Computed values

Compound  Space group  Case  Functional  Remark  E_form [eV]
monoclinic AuPd5  C2/m, no. 12  neutral palladium vacancy (VPd) (site 3 of 3), 36-atom cell, Au-rich  HSE06  doubtful: it includes the strain energy of another functional's geometry  1.1